{"compound": "acid dissociation [Pd(NH3)(H2O)3]²⁺ ⇌ [Pd(NH3)(OH)(H2O)2]⁺ + H⁺ in water", "method": "PBE0-D3(BJ)/SMD//B3LYP-D4 with 12 explicit outer waters", "remark": "the same calculation in ωB97M-V/SMD missed its lab check; the method's mean absolute error on like measurements is 2.2 log units", "negative base-10 logarithm of the acid dissociation constant at 25 °C": 1.7}
{"compound": "dissociation of aqueous [HfCl2(OH)2(H2O)2] into H⁺ and [HfCl2(OH)3(H2O)]⁻", "method": "LC-ωPBE-D3(BJ)/SMD//B3LYP-D4 with no outer waters and a literature proton hydration energy", "remark": "the same calculation in ωB97M-V/SMD missed its lab check; the method's mean absolute error on like measurements is 4.1 log units", "negative base-10 logarithm of the acid dissociation constant at 25 °C": 4.9}
{"compound": "dissociation of aqueous [VO(OH)2(H2O)2] into H⁺ and [VO(OH)3(H2O)]⁻", "method": "LC-ωPBE-D3(BJ)/SMD//B3LYP-D4 with no outer waters and a literature proton hydration energy", "remark": "the same calculation in ωB97M-V/SMD missed its lab check; the method's mean absolute error on like measurements is 4.1 log units", "negative base-10 logarithm of the acid dissociation constant at 25 °C": 8.3}
{"compound": "reaction CH3N4⁺(aq) ⇌ CH2N4(aq) + H⁺(aq)", "system": "ligand, in any protonation state: tetrazolate", "method": "ωB97M-V/SMD//B3LYP-D4 with 12 explicit outer waters plus a DLPNO-CCSD(T) correction found without them", "remark": "the method's mean absolute error on like measurements is 1.0 log units", "negative base-10 logarithm of the acid dissociation constant at 25 °C": -2.3}